Computed values

Calculations on thermal ALD of Mo on Mo(321) using MoCl5 and NH3 (doses: 10 Pa for 2 s then 100 Pa for 10 s, with 5 s purges) with a mean-field microkinetic model on RPBE//rev-vdW-DF2 (worse than guessing on published processes) (remark: this model missed its lab check; every site acts as a step edge in the model; saturation is unsure, as dense layers rebuild the surface; etching; that may be false, as this functional puts deposition too far uphill; etching may be this functional's error) yield a net Mo growth per cycle (300 °C) of -0.95 atoms/nm² and a net Mo growth per cycle (400 °C) of -31000 atoms/nm².